DFT results

At the DFT (r2SCAN) level, the recoil ejection of HCl from the surface of α-cristobalite SiO2(101) with 4.9 single silanols per nm², then modified (added HCl: 4.9 per nm²) (kick along the outward normal to the group HCl as a whole, which has no covalent bonds to the surface and whose H lies 0.34 Å below the highest atom, 1.63 nm² cell at 0 K) (remark: on a coarse k-mesh that may miss the band edges) shows a computed band gap Eg of the slab prior to recoil of 5.81 eV.